Computed values

Q: What does HSE06 give for a (11$\bar{2}$0)-oriented surface of YTlGeBr$_6$ [P312, trigonal] (14.4 Å thick film)?
A: The average distance from each atom to its closest neighbor is 2.731 Å, the film thickness measured between the outermost atomic centers is 13.74 Å and the minimum interatomic distance is 2.465 Å.

Q: What does HSE12s give for a (010)-oriented surface of Sc$_3$CoCu$_2$ [Cmmm, orthorhombic] (20.2 Å thick film) (remark: doubtful: it includes the strain energy of another functional's geometry)?
A: The surface energy per unit area is 1.28 J m⁻².

Task: estimate the PBEsol result for MnFePt$_6$Ni [Fmm2, orthorhombic].
Answer: ΔE$_f$ -0.21 eV atom⁻¹

Q: What does HSE06 give for Ca$_{Mg}$ (next to 2 Au, 4 Mg and 6 Pt) in Mg$_6$Pt$_5$Au [P2/m, monoclinic] (sublattice concentration 1/12)?
A: The substitution energy E$_{sub}$ is 0.85 eV.

Task: estimate the HSE06 result for a (100)-oriented surface of Au$_3$Sn$_2$Bi [P2$_1$/m, monoclinic] (14.4 Å thick film) (remark: doubtful: it includes the strain energy of another functional's geometry).
Answer: surface energy per unit area 0.39 J m⁻²

Task: estimate the HSE06 result for a (110)-oriented surface of Y$_5$PdCu$_4$ [P4/mmm, tetragonal] (4.9 Å thick film) (remark: doubtful: it includes the strain energy of another functional's geometry).
Answer: surface energy per unit area 1.09 J m⁻²

Task: estimate the SG4 result for As$_{Sn}$ in Cu$_2$Sn [P4/nmm, tetragonal] (sublattice concentration 1/8) (remark: doubtful: it includes the strain energy of another functional's geometry).
Answer: substitution energy E$_{sub}$ 0.36 eV

Task: estimate the HSE06 result for the (010) surface of Zr2S3 [C2/m] (21.4 Å film).
Answer: computed energy band gap 0.00 eV

Task: estimate the PBEsol result for a (101)-oriented surface of NbPd$_2$Al$_3$ [P4/mmm, tetragonal] (8.5 Å thick film).
Answer: E$_{vac}$ − E$_F$ 4.45 eV

Q: What does r²SCAN give for H substituting for N (next to 2 Nb and 4 Ta) in TaNb2N3 [P21/m] (1 in 12)?
A: The unit-cell edge length a is 2.976 Å, the b-axis lattice constant is 5.529 Å, the c lattice constant is 7.896 Å, the ⟨d⟩ from the doped site to its 6 NNs is 2.205 Å and the relative change in mean atomic volume is -0.165 %.

Task: estimate the mBEEF result for AuCuIn$_4$ [P4/mmm, tetragonal].
Answer: electronic density of states near the Fermi level (within about 0.4 eV) 0.342 states/eV per atom

Q: What does HISS give for Ti$_{Ca}$ in Ca$_2$MgCu$_4$Si$_3$ [C222, orthorhombic] (sublattice concentration 1/6)?
A: The electronic density of states near the Fermi level (within about 0.4 eV) is 0.317 states/eV per atom.